Calculated properties

orthorhombic Ga4Cu3Ca2 (space group Fmmm) by r2SCAN → plasma frequency 5.22 eV, rms Fermi velocity 6.48 ×10⁵ m/s, resistivity times mean free path 12.7 ×10⁻¹⁶ Ω m², lowest plasma frequency 5.07 eV, highest plasma frequency 5.35 eV, resistivity times mean free path along best axis 12.4 ×10⁻¹⁶ Ω m²
trigonal TiGa5Y3O14 (space group P321) by r2SCAN → bulk over shear modulus 3.84, longitudinal sound speed 6.27 km/s, transverse sound speed 2.76 km/s, mean sound speed 3.11 km/s, Debye temperature 405 K, minimum lattice thermal conductivity 1.3 W/(m K)
orthorhombic InAu6Mg (space group Amm2) by r2SCAN → interband ε2 (0.5 eV) 131, interband ε2 (0.75 eV) 54, interband ε2 (1 eV) 26, interband ε2 (1.25 eV) 15, interband ε2 (1.5 eV) 9.4, interband ε2 (2 eV) 5.4
FeCo14Ga (space group Cmmm) by r2SCAN → states at the Fermi level per eV per atom of its element (Fe 3d) 0.40, states at the Fermi level per eV per atom of its element (Co 3d) 0.74, states at the Fermi level per eV per atom of its element (Ga 4s) 0.051, states at the Fermi level per eV per atom of its element (Ga 4p) 0.22
rhombohedral ZnAuPtY (space group R3m) by r2SCAN → width of hyperbolic range 0.00 eV, mean interband ε2 from 800 to 2500 nm 31
trigonal IrNiSrO6 (space group P312) by r²SCAN+U → gap slope with pressure -4.3 meV/GPa, calculated gap slope with log volume 0.46 eV, calculated least direct gap slope with log volume 0.28 eV, log moment slope with log volume 0.15, hydrostatic bulk modulus 106 GPa
Fr2OsO3 (space group P63/mmc) by HSE06 → calculated band gap 3.18 eV
orthorhombic ScTeSe (space group Cmcm) by r²SCAN+rVV10 → interband ε2 (0.5 eV) 2.7, interband ε2 (0.75 eV) 1.1, interband ε2 (1 eV) 1.5, interband ε2 (1.25 eV) 2.1, interband ε2 (1.5 eV) 3.1, interband ε2 (2 eV) 8.2
Sc2HfS4 (space group Cmmm) by r2SCAN → shear modulus 55.0 GPa, Young's modulus 134 GPa, Poisson ratio 0.22, density 4.77 g/cm³, hydrostatic bulk modulus 79.0 GPa, universal anisotropy index 0.42
Hg2Mo2O7 (space group P-1) by r2SCAN → hole mass (at 16° from [1−10]) 1.0 m_e, hole mass (at 15° from [10−1]) 3.2 m_e, hole mass (at 12° from [111]) 11 m_e
rhombohedral CoPb2TeO6 (space group R-3) by r²SCAN+U → electron mass (in the ab plane) 0.74 m_e, electron mass (along c) 0.51 m_e
rhombohedral Cd4RbAs3 (space group R-3m) by r²SCAN+rVV10 → field gradient Vzz (Rb) -3.39 ×10²¹ V/m², field gradient's asymmetry (Rb) 0.00, quadrupole coupling size (Rb) 10.9 MHz, highest NQR line (Rb) 5.47 MHz